First-principles data

[r²SCAN] C at the coincidence-site interface formed by joining Cu(111) to W(110), 1.11 nm² of interface per solute atom, supercell with 10:8 surface cells, rotation angle 5.3°, in-plane strains in W of -0.3% and -2.3% (remark: not checked against measurements; an idealized interface, with no sites tried inside the W; the conductor would break within itself first): free-surface segregation energy from an interstitial site in bulk Cu (negative if bound) (solute on the W fracture surface) = -2.93 eV